DFT results

At the ωB97X-D3(BJ) level, the gas-phase addition W((CH3)3CN)2(N(CH3)2)2 + H2 → WH((CH3)3CNH)((CH3)3CN)(N(CH3)2)2 shows a partial charge on the product's tungsten atom (Hirshfeld scheme) of 0.59 e.